Calculated properties

formula; space group; method; result
Sc₃Ge; Pm3̄m; DFT-r2SCAN; "shear modulus G 49 GPa; E 119 GPa"
Y₆WO₁₂; R3̄; Boltzmann equation in the hybrid HSE06; "relative coherence contribution to the lattice thermal conductivity at 300 K (BTE, HSE06) 13.54 %; lattice thermal conductivity anisotropy ratio κ_max/κ_min at 300 K (BTE, HSE06) 1.31; LTC in the most thermally resistive direction at 300 K from the phonon Boltzmann equation at the HSE06 level 3.69 W m-1 K-1; mean relative phonon linewidth at 300 K (HSE06) 2.6 %; average lattice thermal conductivity at 300 K from the Boltzmann transport equation (HSE06) 4.08 W m-1 K-1"
La₃ScO₆; Ia3̄; DFT-HSE06; calculated band gap 3.93 eV
Y₃Au₇Ga₄; C2/m; isotropic Eliashberg theory in r²SCAN; isotropic Eliashberg Tc (r2SCAN) 2.2 K